DFT results

We ran GGA-PBEsol on the (11-20) surface of MgPb3S4 (R-3m) (6.1 Å film) and found that its ionization potential is 4.6 eV.